formula & symmetry & functional & formation energy [eV per atom] \\
\hline
RbInS2 & I4/mcm & MACE-MPA-0 (machine-learned potential) & -0.91 \\